GaAlSb₂ [P3m1], +2% uniaxial strain along [0001] by PBEsol -> average volume per atom 29.1 Å³/atom
Ta₂AuZn [P4/mmm] by PET-OMat-S (machine-learned potential) -> average volume per atom 16.8 Å³/atom
InAlP2 [P-4m2] by PBEsol -> average volume per atom 22.8 Å³/atom
Sc₂SSe₂ [Immm] by PET-OMAD-S (machine-learned potential) -> average volume per atom 22.2 Å³/atom